First-principles data

DFT-PBEsol gives Sc$_{3}$Pd$_{2}$Mg$_{3}$Si (space group P$\bar{6}$2m, hexagonal) a formation enthalpy of -0.52 eV atom⁻¹.

PBEsol+D3(BJ) predicts that Li6NCl3 (space group P-3m1) has a mean atomic volume of 13.4 Å3/atom.